Relaxed structures from a DFT study of Rh(C2H4)2(acac) adsorbed on Rh(111) precovered with 15.9 Zn per nm²

They can include metastable forms and reference structures, such as a clean host or a free molecule. Learned potentials proposed many of the starting structures, and made any amorphous part.

A slab (C9H15O2Rh101Zn25), relaxed in rev-vdW-DF2 with the first 50 atoms held:
152
Lattice="13.4753 0 0 -6.7377 11.67 0 0 0 27.5" pbc="T T F"
Rh 0 1.556 6
Rh 2.695 1.556 6
Rh 5.39 1.556 6
Rh 8.085 1.556 6
Rh 10.78 1.556 6
Rh -1.347 3.89 6
Rh 1.348 3.89 6
Rh 4.043 3.89 6
Rh 6.738 3.89 6
Rh 9.433 3.89 6
Rh -2.695 6.224 6
Rh 0 6.224 6
Rh 2.695 6.224 6
Rh 5.39 6.224 6
Rh 8.085 6.224 6
Rh -4.043 8.558 6
Rh -1.347 8.558 6
Rh 1.348 8.558 6
Rh 4.043 8.558 6
Rh 6.738 8.558 6
Rh -5.39 10.892 6
Rh -2.695 10.892 6
Rh 0 10.892 6
Rh 2.695 10.892 6
Rh 5.39 10.892 6
Rh 1.348 0.778 8.2
Rh 4.043 0.778 8.2
Rh 6.738 0.778 8.2
Rh 9.433 0.778 8.2
Rh 12.128 0.778 8.2
Rh 0 3.112 8.2
Rh 2.695 3.112 8.2
Rh 5.39 3.112 8.2
Rh 8.085 3.112 8.2
Rh 10.78 3.112 8.2
Rh -1.347 5.446 8.2
Rh 1.348 5.446 8.2
Rh 4.043 5.446 8.2
Rh 6.738 5.446 8.2
Rh 9.433 5.446 8.2
Rh -2.695 7.78 8.2
Rh 0 7.78 8.2
Rh 2.695 7.78 8.2
Rh 5.39 7.78 8.2
Rh 8.085 7.78 8.2
Rh -4.043 10.114 8.2
Rh -1.347 10.114 8.2
Rh 1.348 10.114 8.2
Rh 4.043 10.114 8.2
Rh 6.738 10.114 8.2
Rh -1.345 2.332 10.366
Rh 1.35 2.332 10.365
Rh 4.045 2.332 10.367
Rh 6.74 2.332 10.366
Rh 9.435 2.333 10.367
Rh -2.692 4.667 10.368
Rh 0.003 4.667 10.367
Rh 2.698 4.666 10.366
Rh 5.393 4.666 10.366
Rh 8.088 4.666 10.366
Rh -4.039 7 10.368
Rh -1.345 7 10.37
Rh 1.35 7 10.367
Rh 4.045 7.001 10.366
Rh 6.741 7 10.367
Rh -5.387 9.334 10.366
Rh -2.692 9.334 10.367
Rh 0.002 9.334 10.368
Rh 2.697 9.334 10.367
Rh 5.393 9.335 10.365
Rh -6.735 11.668 10.366
Rh -4.04 11.668 10.366
Rh -1.345 11.668 10.367
Rh 1.351 11.668 10.366
Rh 4.045 11.668 10.365
Rh -0.003 1.557 12.581
Rh 2.692 1.558 12.583
Rh 5.387 1.558 12.584
Rh 8.081 1.557 12.581
Rh 10.777 1.556 12.579
Rh -1.35 3.893 12.581
Rh 1.345 3.889 12.578
Rh 4.04 3.892 12.584
Rh 6.734 3.891 12.581
Rh 9.428 3.893 12.583
Rh -2.699 6.225 12.59
Rh -0.004 6.226 12.587
Rh 2.693 6.226 12.58
Rh 5.387 6.225 12.581
Rh 8.082 6.224 12.583
Rh -4.045 8.56 12.581
Rh -1.351 8.559 12.588
Rh 1.343 8.559 12.584
Rh 4.04 8.56 12.581
Rh 6.733 8.56 12.58
Rh -5.394 10.894 12.582
Rh -2.7 10.895 12.579
Rh -0.003 10.895 12.581
Rh 2.692 10.893 12.581
Rh 5.387 10.893 12.581
Zn 1.344 0.779 14.726
Zn 4.039 0.78 14.726
Zn 6.737 0.78 14.726
Zn 9.429 0.778 14.723
Zn 12.125 0.777 14.722
Zn -0.001 3.112 14.724
Zn 2.693 3.112 14.725
Zn 5.388 3.114 14.726
Zn 8.081 3.111 14.723
Zn 10.778 3.11 14.705
Zn -1.347 5.447 14.733
Zn 1.351 5.439 14.708
Zn 4.042 5.449 14.726
Zn 6.734 5.446 14.723
Zn 9.43 5.445 14.739
Zn -2.699 7.783 14.732
Zn -0.008 7.776 14.738
Zn 2.693 7.783 14.719
Zn 5.386 7.781 14.724
Zn 8.081 7.783 14.707
Zn -4.045 10.116 14.725
Zn -1.354 10.124 14.711
Zn 1.346 10.114 14.72
Zn 4.04 10.115 14.726
Zn 6.734 10.115 14.724
H 1.067 5.625 17.542
H -1.239 9.516 17.538
H 11.599 2.669 17.713
H 8.208 8.282 17.693
H 1.694 7.339 17.811
H 0.561 9.257 17.844
H 9.829 2.733 18.015
H 7.438 6.698 18.046
H 8.776 4.803 18.188
C 9.71 5.364 18.233
C 1.087 6.511 18.186
C -0.463 9.112 18.197
C 10.808 3.107 18.34
C -2.58 4.609 18.296
C -3.875 6.765 18.293
C 8.233 7.394 18.341
O -2.9 7.598 18.346
O -1.388 5.08 18.358
Rh -0.936 7.066 18.541
H 10.99 2.771 19.374
H 8.038 7.739 19.37
C 0.799 6.386 19.551
C -0.737 8.914 19.557
H 0.548 5.409 19.971
H -1.727 9.153 19.955
H 1.18 7.116 20.268
H 0.069 8.903 20.292

A slab (C9H15O2Rh101Zn25), relaxed in rev-vdW-DF2 with the first 50 atoms held:
152
Lattice="13.4753 0 0 -6.7377 11.67 0 0 0 27.5" pbc="T T F"
Rh 0 1.556 6
Rh 2.695 1.556 6
Rh 5.39 1.556 6
Rh 8.085 1.556 6
Rh 10.78 1.556 6
Rh -1.347 3.89 6
Rh 1.348 3.89 6
Rh 4.043 3.89 6
Rh 6.738 3.89 6
Rh 9.433 3.89 6
Rh -2.695 6.224 6
Rh 0 6.224 6
Rh 2.695 6.224 6
Rh 5.39 6.224 6
Rh 8.085 6.224 6
Rh -4.043 8.558 6
Rh -1.347 8.558 6
Rh 1.348 8.558 6
Rh 4.043 8.558 6
Rh 6.738 8.558 6
Rh -5.39 10.892 6
Rh -2.695 10.892 6
Rh 0 10.892 6
Rh 2.695 10.892 6
Rh 5.39 10.892 6
Rh 1.348 0.778 8.2
Rh 4.043 0.778 8.2
Rh 6.738 0.778 8.2
Rh 9.433 0.778 8.2
Rh 12.128 0.778 8.2
Rh 0 3.112 8.2
Rh 2.695 3.112 8.2
Rh 5.39 3.112 8.2
Rh 8.085 3.112 8.2
Rh 10.78 3.112 8.2
Rh -1.347 5.446 8.2
Rh 1.348 5.446 8.2
Rh 4.043 5.446 8.2
Rh 6.738 5.446 8.2
Rh 9.433 5.446 8.2
Rh -2.695 7.78 8.2
Rh 0 7.78 8.2
Rh 2.695 7.78 8.2
Rh 5.39 7.78 8.2
Rh 8.085 7.78 8.2
Rh -4.043 10.114 8.2
Rh -1.347 10.114 8.2
Rh 1.348 10.114 8.2
Rh 4.043 10.114 8.2
Rh 6.738 10.114 8.2
Rh -1.345 2.332 10.366
Rh 1.35 2.332 10.365
Rh 4.045 2.332 10.367
Rh 6.74 2.332 10.367
Rh 9.436 2.333 10.367
Rh -2.692 4.667 10.367
Rh 0.003 4.667 10.367
Rh 2.698 4.667 10.366
Rh 5.393 4.667 10.367
Rh 8.088 4.666 10.366
Rh -4.039 7 10.367
Rh -1.345 7 10.37
Rh 1.35 7 10.367
Rh 4.045 7.001 10.366
Rh 6.741 7 10.367
Rh -5.387 9.335 10.366
Rh -2.691 9.334 10.367
Rh 0.002 9.334 10.367
Rh 2.697 9.334 10.367
Rh 5.393 9.335 10.365
Rh -6.735 11.668 10.366
Rh -4.04 11.669 10.365
Rh -1.344 11.669 10.366
Rh 1.351 11.668 10.366
Rh 4.046 11.668 10.365
Rh -0.003 1.558 12.582
Rh 2.692 1.558 12.583
Rh 5.387 1.559 12.584
Rh 8.082 1.558 12.582
Rh 10.777 1.557 12.579
Rh -1.35 3.893 12.581
Rh 1.345 3.89 12.578
Rh 4.04 3.892 12.583
Rh 6.734 3.892 12.582
Rh 9.428 3.894 12.583
Rh -2.699 6.226 12.589
Rh -0.004 6.227 12.588
Rh 2.693 6.226 12.581
Rh 5.387 6.226 12.582
Rh 8.082 6.224 12.583
Rh -4.045 8.561 12.581
Rh -1.35 8.56 12.588
Rh 1.342 8.559 12.585
Rh 4.04 8.56 12.581
Rh 6.733 8.561 12.58
Rh -5.394 10.894 12.582
Rh -2.7 10.896 12.579
Rh -0.003 10.895 12.581
Rh 2.692 10.894 12.581
Rh 5.387 10.894 12.582
Zn 1.344 0.779 14.726
Zn 4.039 0.781 14.726
Zn 6.737 0.781 14.726
Zn 9.43 0.779 14.724
Zn 12.125 0.779 14.723
Zn -0.001 3.112 14.724
Zn 2.693 3.112 14.725
Zn 5.389 3.114 14.726
Zn 8.082 3.114 14.724
Zn 10.778 3.112 14.707
Zn -1.347 5.447 14.73
Zn 1.351 5.439 14.707
Zn 4.042 5.449 14.725
Zn 6.735 5.447 14.724
Zn 9.431 5.448 14.739
Zn -2.698 7.785 14.728
Zn -0.009 7.776 14.746
Zn 2.694 7.784 14.718
Zn 5.387 7.782 14.724
Zn 8.08 7.783 14.708
Zn -4.045 10.118 14.724
Zn -1.354 10.125 14.71
Zn 1.348 10.116 14.717
Zn 4.04 10.116 14.726
Zn 6.734 10.116 14.723
H 1.141 5.714 17.517
H -1.041 9.679 17.534
H 11.536 2.86 17.711
H 8.384 8.615 17.714
H 1.83 7.4 17.809
H 0.754 9.353 17.807
H 9.774 2.998 18.032
H 7.551 7.058 18.044
H 8.809 5.108 18.209
C 9.764 5.631 18.244
C 1.189 6.591 18.172
C -0.269 9.246 18.178
C 10.771 3.332 18.345
C -2.557 4.83 18.296
O -1.345 5.252 18.34
C -3.764 7.035 18.301
O -2.756 7.828 18.348
C 8.371 7.719 18.351
Rh -0.812 7.218 18.526
H 10.949 2.993 19.378
H 8.185 8.057 19.384
C 0.891 6.46 19.534
C -0.526 9.056 19.542
H 0.601 5.487 19.939
H -1.498 9.33 19.959
H 1.295 7.165 20.263
H 0.293 9.013 20.263

A slab (C9H15O2Rh101Zn25), relaxed in rev-vdW-DF2 with the first 50 atoms held:
152
Lattice="13.4753 0 0 -6.7377 11.67 0 0 0 27.5" pbc="T T F"
Rh 0 1.556 6
Rh 2.695 1.556 6
Rh 5.39 1.556 6
Rh 8.085 1.556 6
Rh 10.78 1.556 6
Rh -1.347 3.89 6
Rh 1.348 3.89 6
Rh 4.043 3.89 6
Rh 6.738 3.89 6
Rh 9.433 3.89 6
Rh -2.695 6.224 6
Rh 0 6.224 6
Rh 2.695 6.224 6
Rh 5.39 6.224 6
Rh 8.085 6.224 6
Rh -4.043 8.558 6
Rh -1.347 8.558 6
Rh 1.348 8.558 6
Rh 4.043 8.558 6
Rh 6.738 8.558 6
Rh -5.39 10.892 6
Rh -2.695 10.892 6
Rh 0 10.892 6
Rh 2.695 10.892 6
Rh 5.39 10.892 6
Rh 1.348 0.778 8.2
Rh 4.043 0.778 8.2
Rh 6.738 0.778 8.2
Rh 9.433 0.778 8.2
Rh 12.128 0.778 8.2
Rh 0 3.112 8.2
Rh 2.695 3.112 8.2
Rh 5.39 3.112 8.2
Rh 8.085 3.112 8.2
Rh 10.78 3.112 8.2
Rh -1.347 5.446 8.2
Rh 1.348 5.446 8.2
Rh 4.043 5.446 8.2
Rh 6.738 5.446 8.2
Rh 9.433 5.446 8.2
Rh -2.695 7.78 8.2
Rh 0 7.78 8.2
Rh 2.695 7.78 8.2
Rh 5.39 7.78 8.2
Rh 8.085 7.78 8.2
Rh -4.043 10.114 8.2
Rh -1.347 10.114 8.2
Rh 1.348 10.114 8.2
Rh 4.043 10.114 8.2
Rh 6.738 10.114 8.2
Rh 8.088 -0.001 10.365
Rh -1.345 2.332 10.366
Rh 1.35 2.333 10.366
Rh 4.045 2.332 10.366
Rh 6.74 2.332 10.366
Rh 9.435 2.333 10.366
Rh -2.693 4.667 10.367
Rh 0.003 4.666 10.366
Rh 2.698 4.667 10.367
Rh 5.393 4.666 10.366
Rh 8.088 4.668 10.368
Rh -4.04 7.001 10.369
Rh -1.345 7 10.366
Rh 1.351 7.001 10.365
Rh 4.045 7 10.366
Rh 6.741 7.001 10.368
Rh -5.387 9.334 10.369
Rh -2.693 9.333 10.37
Rh 0.002 9.334 10.367
Rh 2.698 9.335 10.365
Rh 5.394 9.334 10.369
Rh -6.735 11.668 10.366
Rh -4.04 11.669 10.366
Rh -1.345 11.668 10.366
Rh 4.045 11.668 10.365
Rh -0.003 1.558 12.582
Rh 2.691 1.559 12.582
Rh 5.386 1.558 12.581
Rh 8.082 1.558 12.582
Rh 10.777 1.558 12.581
Rh -1.351 3.891 12.58
Rh 1.344 3.892 12.583
Rh 4.038 3.891 12.582
Rh 6.734 3.89 12.579
Rh 9.429 3.892 12.581
Rh -2.699 6.227 12.584
Rh -0.002 6.226 12.578
Rh 2.691 6.226 12.582
Rh 5.385 6.226 12.579
Rh 8.082 6.229 12.59
Rh -4.048 8.558 12.595
Rh -1.352 8.558 12.585
Rh 1.345 8.56 12.581
Rh 4.037 8.56 12.579
Rh 6.737 8.558 12.59
Rh -5.393 10.895 12.579
Rh -2.699 10.894 12.58
Rh -0.002 10.895 12.579
Rh 2.691 10.894 12.581
Rh 5.385 10.895 12.58
Zn 1.346 0.781 14.726
Zn 4.039 0.781 14.721
Zn 6.735 0.78 14.723
Zn 9.429 0.779 14.725
Zn 12.123 0.781 14.725
Zn -0.003 3.113 14.724
Zn 2.692 3.114 14.726
Zn 5.386 3.112 14.725
Zn 8.083 3.113 14.725
Zn 10.776 3.112 14.72
Zn -1.345 5.446 14.708
Zn 1.344 5.448 14.726
Zn 4.036 5.447 14.723
Zn 6.732 5.441 14.706
Zn 9.429 5.446 14.722
Zn -2.695 7.781 14.738
Zn 0.004 7.781 14.722
Zn 2.693 7.782 14.727
Zn 5.381 7.781 14.712
Zn -4.047 10.119 14.722
Zn -1.346 10.117 14.708
Zn 1.344 10.116 14.725
Zn 4.037 10.116 14.721
Zn 6.734 10.124 14.706
Zn 8.078 7.781 14.775
H 6.889 5.503 17.52
H 6.899 10.027 17.531
H -2.544 4.467 17.745
H 5.473 6.649 17.809
H 5.48 8.877 17.789
H -2.566 11.076 17.771
H -1.055 5.451 17.961
H -1.07 10.097 17.954
H -1.218 7.771 18.145
C 6.422 6.247 18.174
C -2.306 7.769 18.208
C 6.424 9.276 18.171
C -2.074 5.271 18.329
C -2.929 6.51 18.281
C -2.934 9.026 18.288
C -2.084 10.268 18.339
O 9.283 6.294 18.351
O -4.197 9.236 18.364
Rh 7.874 7.762 18.535
H -2.011 4.925 19.374
H -2.008 10.602 19.387
C 6.743 6.275 19.537
C 6.726 9.235 19.538
H 7.466 5.563 19.943
H 7.441 9.945 19.962
H 6.048 6.698 20.264
H 6.021 8.804 20.251

A slab (C9H15O2Rh101Zn25), relaxed in rev-vdW-DF2 with the first 50 atoms held:
152
Lattice="13.4753 0 0 -6.7377 11.67 0 0 0 27.5" pbc="T T F"
Rh 0 1.556 6
Rh 2.695 1.556 6
Rh 5.39 1.556 6
Rh 8.085 1.556 6
Rh 10.78 1.556 6
Rh -1.347 3.89 6
Rh 1.348 3.89 6
Rh 4.043 3.89 6
Rh 6.738 3.89 6
Rh 9.433 3.89 6
Rh -2.695 6.224 6
Rh 0 6.224 6
Rh 2.695 6.224 6
Rh 5.39 6.224 6
Rh 8.085 6.224 6
Rh -4.043 8.558 6
Rh -1.347 8.558 6
Rh 1.348 8.558 6
Rh 4.043 8.558 6
Rh 6.738 8.558 6
Rh -5.39 10.892 6
Rh -2.695 10.892 6
Rh 0 10.892 6
Rh 2.695 10.892 6
Rh 5.39 10.892 6
Rh 1.348 0.778 8.2
Rh 4.043 0.778 8.2
Rh 6.738 0.778 8.2
Rh 9.433 0.778 8.2
Rh 12.128 0.778 8.2
Rh 0 3.112 8.2
Rh 2.695 3.112 8.2
Rh 5.39 3.112 8.2
Rh 8.085 3.112 8.2
Rh 10.78 3.112 8.2
Rh -1.347 5.446 8.2
Rh 1.348 5.446 8.2
Rh 4.043 5.446 8.2
Rh 6.738 5.446 8.2
Rh 9.433 5.446 8.2
Rh -2.695 7.78 8.2
Rh 0 7.78 8.2
Rh 2.695 7.78 8.2
Rh 5.39 7.78 8.2
Rh 8.085 7.78 8.2
Rh -4.043 10.114 8.2
Rh -1.347 10.114 8.2
Rh 1.348 10.114 8.2
Rh 4.043 10.114 8.2
Rh 6.738 10.114 8.2
Rh 0.003 0 10.369
Rh 2.698 -0.001 10.367
Rh -1.345 2.333 10.368
Rh 1.35 2.333 10.369
Rh 4.045 2.333 10.366
Rh 6.741 2.333 10.365
Rh 9.436 2.333 10.366
Rh -2.691 4.666 10.368
Rh 0.004 4.666 10.369
Rh 2.697 4.666 10.369
Rh 5.392 4.666 10.367
Rh 8.088 4.668 10.364
Rh -4.04 7.001 10.365
Rh -1.345 7 10.366
Rh 1.35 7.001 10.366
Rh 4.045 7.001 10.365
Rh 6.741 7.001 10.365
Rh -5.388 9.335 10.366
Rh -2.692 9.334 10.366
Rh 0.003 9.335 10.366
Rh 2.698 9.335 10.366
Rh 5.393 9.334 10.366
Rh -1.345 11.668 10.366
Rh 1.35 11.669 10.367
Rh 4.045 11.668 10.366
Rh -0.003 1.562 12.591
Rh 2.691 1.56 12.584
Rh 5.389 1.559 12.578
Rh 8.081 1.558 12.582
Rh 10.776 1.558 12.58
Rh -1.348 3.89 12.589
Rh 1.342 3.891 12.595
Rh 4.039 3.891 12.584
Rh 6.736 3.892 12.58
Rh 9.428 3.893 12.578
Rh -2.7 6.228 12.58
Rh -0.002 6.227 12.58
Rh 2.691 6.227 12.579
Rh 5.388 6.227 12.578
Rh 8.082 6.226 12.581
Rh -4.046 8.56 12.581
Rh -1.351 8.561 12.582
Rh 1.344 8.561 12.581
Rh 4.039 8.561 12.581
Rh 6.735 8.561 12.582
Rh -5.394 10.894 12.581
Rh -2.698 10.893 12.58
Rh -0.003 10.894 12.583
Rh 2.691 10.894 12.583
Rh 5.387 10.892 12.58
Zn 1.343 0.78 14.721
Zn 4.045 0.778 14.709
Zn 6.734 0.78 14.726
Zn 9.428 0.779 14.723
Zn 12.123 0.773 14.708
Zn 2.697 3.113 14.736
Zn 5.395 3.114 14.721
Zn 8.083 3.115 14.727
Zn 10.771 3.115 14.711
Zn 4.045 5.45 14.705
Zn 6.735 5.448 14.724
Zn 9.427 5.449 14.722
Zn -1.351 5.454 14.705
Zn 1.346 5.453 14.724
Zn -2.699 7.784 14.724
Zn -0.002 7.784 14.725
Zn 2.692 7.784 14.72
Zn 5.388 7.783 14.723
Zn 8.082 7.782 14.725
Zn -4.046 10.115 14.72
Zn -1.351 10.115 14.724
Zn 1.344 10.116 14.726
Zn 4.039 10.114 14.725
Zn 6.736 10.116 14.726
Zn -0.004 3.118 14.775
H 12.246 1.136 17.525
H -0.985 5.653 17.512
H 3.127 6.452 17.723
H -3.998 11.542 17.736
H 10.897 2.365 17.787
H -2.461 4.587 17.81
H 4.28 0.762 17.981
H 4.553 5.388 17.975
H 4.253 3.084 18.143
C 11.817 1.913 18.166
C 3.166 3.149 18.203
C -1.488 4.936 18.168
C 3.248 0.642 18.333
C 2.469 1.929 18.281
C 2.616 4.441 18.274
O 1.367 4.728 18.339
C 3.541 5.629 18.324
O 1.195 1.79 18.354
Rh -0.122 3.342 18.525
H 3.272 0.285 19.376
H 3.604 5.984 19.366
C 12.125 1.937 19.532
C -1.163 4.892 19.53
H -0.398 5.562 19.931
H -0.676 1.188 19.955
H 11.448 2.409 20.247
H -1.877 4.51 20.262
